Task: estimate the non-spin-polarized r2SCAN+rVV10//rev-vdW-DF2 in VASP result for the reaction CH2NH* → CHNH* + H* on D023-ZrAl3(110) (remark: the same calculation in rev-vdW-DF2 missed its lab check; these minima needn't be the lowest).
Answer: forward barrier from the local minimum just before the transition state 0.796 eV and reverse barrier from the local minimum just after the transition state 0.204 eV